Task: estimate the r²SCAN result for the (321) Al1 Cu1 Zr4 surface [I422, No. 97].
Answer: γ$_{surf}$ 1.91 J/m²

Q: What does r²SCAN give for the (132) surface of Cd2ZnO3 [Imm2]?
A: The γ$_{surf}$ is 0.95 J/m².

Q: What does r²SCAN give for the (210) ordered Mg$_{0.25}$Cd$_{0.25}$Zn$_{0.5}$O surface [Pmn2$_1$, No. 31]?
A: The γ$_{surf}$ is 1.11 J/m².

Task: estimate the r²SCAN result for a (001) slab of shirokshinite (K$_{0.5}$Na$_{0.5}$MgSi$_2$O$_5$F) (remark: may be polar).
Answer: γ$_{surf}$ 1.04 J/m²

Q: What does r²SCAN give for the (010) surface of MnFe5Al6 [Cmmm]?
A: The γ$_{surf}$ is 1.94 J/m².

Task: estimate the r²SCAN result for the (001) surface of Cs2Mg3SnP4 [Ibam] (remark: may be polar).
Answer: γ$_{surf}$ 0.78 J/m²

Task: estimate the r²SCAN result for the (001) Fe3 Zn5 surface [P4/mmm, No. 123] (remark: perhaps lowered by a distortion).
Answer: γ$_{surf}$ 0.99 J/m²

Task: estimate the r²SCAN+rVV10 result for the (10-3) S3 Sb1 Te1 surface [P2$_1$/m, No. 11] (remark: perhaps lowered by a distortion).
Answer: γ$_{surf}$ 0.16 J/m²